{"compound": "gas-phase dissociative electron attachment e⁻ + SnMe3(CF3) → SnMe3 + CF3⁻", "method": "PBE0-D3(BJ)//ωB97X-D3(BJ)", "remark": "not checked against measurements", "0 K thermochemical threshold energy [eV]": 1.39}
{"compound": "gas-phase electron-impact dissociative ionization e + ZnH(OH) → Zn(OH)⁺ + H + 2e", "method": "r2SCAN-D4//ωB97X-D3(BJ)", "remark": "not checked against measurements", "0 K thermochemical threshold energy [eV]": 12.26}
{"compound": "gas-phase dissociative ionization e⁻ + borazine → H5B3N3 (SMILES [B]1NBNBN1) + H⁺ + 2 e⁻", "method": "B2GP-PLYP-D3(BJ)//ωB97X-D3(BJ)", "remark": "not checked against measurements", "0 K thermochemical threshold energy [eV]": 18.11}
{"compound": "the gas-phase dissociative electron attachment e⁻ + Zr(OMe)4(OH2) → Zr(OMe)3(OH2)⁻ + OCH3", "method": "ωB97M-V//ωB97X-D3(BJ)", "remark": "not checked against measurements", "0 K thermochemical threshold energy [eV]": 4.61}
{"compound": "gas-phase dissociative ionization e⁻ + CH2Ph → Ph⁺ + CH2 + 2 e⁻", "system": "parent molecule: benzyl radical", "method": "B2GP-PLYP-D3(BJ)//ωB97X-D3(BJ)", "remark": "not checked against measurements; spin-contaminated", "0 K thermochemical threshold energy [eV]": 13.29}
{"compound": "gas-phase dissociative ionization e⁻ + SeHMe → SeH + CH3⁺ + 2 e⁻", "method": "r2SCAN-D4//ωB97X-D3(BJ)", "remark": "not checked against measurements", "0 K thermochemical threshold energy [eV]": 12.64}
{"compound": "CO⁺ + FeBr2(CO)3 + 2e⁻ fragmentation channel of gas-phase FeBr2(CO)4 under electron impact", "method": "B2GP-PLYP-D3(BJ)//ωB97X-D3(BJ)", "remark": "not checked against measurements; a ground state's spin is unsure", "0 K thermochemical threshold energy [eV]": 15.20}
{"compound": "gas-phase dissociative electron attachment e⁻ + Rh(hfac)(C2H4) → Rh(hfac)⁻ + C2H4", "system": "hfac: hexafluoroacetylacetonato", "method": "r2SCAN-D4//ωB97X-D3(BJ)", "remark": "not checked against measurements", "0 K thermochemical threshold energy [eV]": 0.12}